Calculated properties

LaMg2Pd2 (I4/mmm); r2SCAN meta-GGA; intraband plasma frequency 4.75 eV; rms electron group velocity at EF 6.44 ×10⁵ m/s; figure of merit ρ0λ 14.9 ×10⁻¹⁶ Ω m²; minimum plasma frequency 4.65 eV; maximum plasma frequency 4.94 eV; ρλ along the most favorable axis 14.4 ×10⁻¹⁶ Ω m²
Ca2CuSn2 (C2/m); r2SCAN meta-GGA; intraband plasma frequency 3.28 eV; rms electron group velocity at EF 5.79 ×10⁵ m/s; figure of merit ρ0λ 27.4 ×10⁻¹⁶ Ω m²; minimum plasma frequency 2.72 eV; maximum plasma frequency 3.94 eV; ρλ along the most favorable axis 18.9 ×10⁻¹⁶ Ω m²
La4Bi2N2Se (No. 12); r2SCAN+rVV10; intraband plasma frequency 1.97 eV; rms electron group velocity at EF 4.33 ×10⁵ m/s; figure of merit ρ0λ 59.6 ×10⁻¹⁶ Ω m²; minimum plasma frequency 0.72 eV; maximum plasma frequency 2.49 eV; ρλ along the most favorable axis 39.6 ×10⁻¹⁶ Ω m²
TmTiGe (P4/nmm); r2SCAN meta-GGA; intraband plasma frequency 2.84 eV; rms electron group velocity at EF 3.98 ×10⁵ m/s; figure of merit ρ0λ 25.5 ×10⁻¹⁶ Ω m²; minimum plasma frequency 1.59 eV; maximum plasma frequency 3.30 eV; ρλ along the most favorable axis 19.3 ×10⁻¹⁶ Ω m²
Mg4Ag3In (No. 123); r2SCAN meta-GGA; intraband plasma frequency 6.97 eV; rms electron group velocity at EF 11.6 ×10⁵ m/s; figure of merit ρ0λ 12.2 ×10⁻¹⁶ Ω m²; minimum plasma frequency 6.79 eV; maximum plasma frequency 7.05 eV; ρλ along the most favorable axis 11.9 ×10⁻¹⁶ Ω m²
YNi9Cu2 (No. 127); r2SCAN meta-GGA; intraband plasma frequency 3.55 eV; rms electron group velocity at EF 3.21 ×10⁵ m/s; figure of merit ρ0λ 15.7 ×10⁻¹⁶ Ω m²; minimum plasma frequency 2.89 eV; maximum plasma frequency 4.60 eV; ρλ along the most favorable axis 9.00 ×10⁻¹⁶ Ω m²
Cu3Ti3NbO12 (No. 148); r2SCAN meta-GGA; intraband plasma frequency 1.10 eV; rms electron group velocity at EF 1.85 ×10⁵ m/s; figure of merit ρ0λ 82.5 ×10⁻¹⁶ Ω m²; minimum plasma frequency 1.01 eV; maximum plasma frequency 1.14 eV; ρλ along the most favorable axis 73.9 ×10⁻¹⁶ Ω m²
SrPdZn2Al (No. 44); r2SCAN meta-GGA; intraband plasma frequency 5.36 eV; rms electron group velocity at EF 6.71 ×10⁵ m/s; figure of merit ρ0λ 12.8 ×10⁻¹⁶ Ω m²; minimum plasma frequency 3.93 eV; maximum plasma frequency 6.39 eV; ρλ along the most favorable axis 9.14 ×10⁻¹⁶ Ω m²